At the r²SCAN level, neutral V<sub>Si</sub> (next to 4 Si) in GeSi<sub>7</sub> [P-43m] (simulation box of 32 atoms) shows a computed gap between filled and empty levels of 0.000 eV.

At the HSE06@PBE level, neutral V<sub>O</sub> in ferroelectric NaNO<sub>2</sub> (simulation box of 32 atoms) shows a computed gap between filled and empty levels of 2.462 eV, a net spin moment of the cell of 2 μB and a largest spin moment on one atom of 0.477 μB.

At the r²SCAN level, neutral V<sub>Se</sub> (site 2 of 2) in Pb<sub>4</sub>SSe<sub>2</sub>Te [Pmm2] (simulation box of 32 atoms) shows a computed gap between filled and empty levels of 0.000 eV.

According to HSE06@PBE, Ta substituting for Nb in K2NbBiO6 [Fm-3m] (1 in 4) has a computed gap between filled and empty levels of 1.736 eV.

According to GGA-PBEsol, neutral V<sub>Sn</sub> in SnGeTe<sub>2</sub> [P4/mmm] (simulation box of 32 atoms) has a computed gap between filled and empty levels of 0.000 eV.

At the GGA-PBEsol level, Ge substituting for Sb (next to 1 Al and 3 Ga) in GaAlSb2 [R3m] (1 in 32) shows a computed gap between filled and empty levels of 0.000 eV.

According to r²SCAN, Ge<sub>Ga</sub> (site 4 of 6) in Ga<sub>2</sub>PAs [P3m1] (substituted fraction x = 1/18) has a computed gap between filled and empty levels of 0.000 eV.

According to GGA-PBE, Cd substituting for Ga (site 6 of 6) in InGa6As2Sb5 [R3m] (16.7% Cd) (remark: doubtful) has a computed gap between filled and empty levels of 0.000 eV.

According to LDA, I substituting for Se (site 2 of 2) in ε-InSe [P-6m2] (1 in 16) (remark: doubtful: the moment doesn't fit the electron count, so bands are partly filled on this k-mesh) has a computed gap between filled and empty levels of 0.000 eV.

At the GGA-PBE level, Te<sub>Sb</sub> in wurtzite GaSb (doped with 25% tellurium) shows a computed gap between filled and empty levels of 0.000 eV.

According to GFN1-xTB (tight binding), neutral Ge<sub>i</sub> in SnSi<sub>6</sub>Ge<sub>7</sub> [Cm] (simulation box of 42 atoms) has a computed gap between filled and empty levels of 0.000 eV.

At the GGA-PBEsol level, Pb<sub>Sn</sub> (next to 1 Ge and 3 Si) in Si<sub>2</sub>GeSn [Pm] (+1.5% biaxial strain in the (010) plane ({11-20} of the parent hexagonal lattice), 1 in 8 substituted) shows a computed gap between filled and empty levels of 0.000 eV.

At the MS2 level, SnGe<sub>7</sub>Si<sub>4</sub> [P3m1] shows a computed gap between filled and empty levels of 0.182 eV.

According to LDA, Sn3Si [P-4m2] has a computed gap between filled and empty levels of 0.000 eV.

According to r²SCAN, Se<sub>Te</sub> in InTe [I4/mcm] (doped at 1 in 16, biaxially strained by +1% in the (001) plane) has a computed gap between filled and empty levels of 0.184 eV.

According to PBE+D3(BJ), Si substituting for Ga (site 3 of 4) in InGa4AlSb6 [P3m1] (1 in 12) has a computed gap between filled and empty levels of 0.000 eV.

According to HSE06, neutral V<sub>W</sub> in 2H-WSe<sub>2</sub> [P6<sub>3</sub>/mmc] (24-atom supercell at +0.8% (0001) epitaxial strain) (remark: doubtful: the moment doesn't fit the electron count, so bands are partly filled on this k-mesh) has a computed gap between filled and empty levels of 0.000 eV, a net spin moment of the cell of 1.5 μB and a largest spin moment on one atom of 0.143 μB.

At the GGA-PBEsol level, P<sub>S</sub> (site 2 of 3) in Zr<sub>2</sub>Sn<sub>2</sub>S<sub>5</sub>Se<sub>3</sub> [Cm] (substituted fraction x = 1/10) shows a computed gap between filled and empty levels of 0.000 eV.

At the optB88-vdW level, HgSnNP [P3m1] shows a computed gap between filled and empty levels of 0.000 eV.

At the vdW-DF-cx level, a neutral As interstitial in CdAs2 [I4122] (24-atom cell) shows a computed gap between filled and empty levels of 0.000 eV.

At the PBE0 level, As substituting for S (next to 3 W) in WMoS2Te2 [P3m1] (25% As) (remark: doubtful: the moment doesn't fit the electron count, so bands are partly filled on this k-mesh) shows a computed gap between filled and empty levels of 0.000 eV, a net spin moment of the cell of 0.520 μB and a largest spin moment on one atom of 0.151 μB.

According to PBE+D3(BJ), Sb<sub>S</sub> (site 3 of 3) in HfSSe [P3m1] (substituted fraction x = 1/12) has a computed gap between filled and empty levels of 0.000 eV.

At the PBE0 level, C<sub>N</sub> in wurtzite InN (doped with 25% carbon) shows a computed gap between filled and empty levels of 0.000 eV.

According to GGA-PBEsol, Ru<sub>Ta</sub> in TaNbO<sub>5</sub> [Pm] (1 in every 4, with +2.4% equibiaxial strain parallel to (001) in the ordered crystal's frame) has a computed gap between filled and empty levels of 0.000 eV.

According to PBE0, neutral V<sub>S</sub> in Tl<sub>3</sub>NbS<sub>2</sub>Se<sub>2</sub> [Fmm2] (simulation box of 32 atoms) has a computed gap between filled and empty levels of 1.837 eV, a net spin moment of the cell of 2 μB and a largest spin moment on one atom of 1.355 μB.

According to HSE06@PBE, C<sub>N</sub> (next to 3 Si) in Ge<sub>3</sub>Si<sub>3</sub>N<sub>8</sub> [R3] (substituted fraction x = 1/16) has a computed gap between filled and empty levels of 2.220 eV, a net spin moment of the cell of 1 μB and a largest spin moment on one atom of 0.219 μB.

According to HSEsol, Ge<sub>P</sub> in In<sub>4</sub>As<sub>3</sub>P [P-43m] (substituted fraction x = 1/4) has a computed gap between filled and empty levels of 0.000 eV, a net spin moment of the cell of 3 μB and a largest spin moment on one atom of 0.251 μB.

According to mBJ, Hf<sub>Sc</sub> in NaCl-type ScP (substituted fraction x = 1/16) has a computed gap between filled and empty levels of 0.000 eV.

According to HSE06, vanadium at the titanium position in Ba<sub>2</sub>ZrTiO<sub>6</sub> [Pmm2] (substituted fraction x = 1/4) has a computed gap between filled and empty levels of 2.923 eV, a net spin moment of the cell of 1 μB and a largest spin moment on one atom of 0.769 μB.

According to LDA, neutral V<sub>Ga</sub> (next to 2 As and 2 Sb) in Ga<sub>2</sub>SbAs [P-4m2] (simulation box of 24 atoms) has a computed gap between filled and empty levels of 0.000 eV.

According to HSE06, Be<sub>Al</sub> (site 2 of 2) in Ga<sub>4</sub>Al<sub>2</sub>SbAs<sub>5</sub> [P3m1] (doped with 25% beryllium) has a computed gap between filled and empty levels of 0.000 eV.

According to GGA-PBE, Ta<sub>Mo</sub> in WMo<sub>2</sub>Si<sub>6</sub> [C222] (doped with 25% tantalum) has a computed gap between filled and empty levels of 0.000 eV.